Crystal, Symmetry, Theory, Result, lab value
TaPd2, Immm, r2SCAN, density 14.03 g/cm³; energy above competing phases -11 meV/atom; cohesive energy 5.84 eV/atom; states at Fermi level 0.57 per eV per atom, -
cubic spinel Zn2GeO4, -, DD-r2SCANH with spin-orbit coupling, calculated band gap 4.57 eV, Zn2GeO4 (R-3): band gap = 4.9 eV (300 K)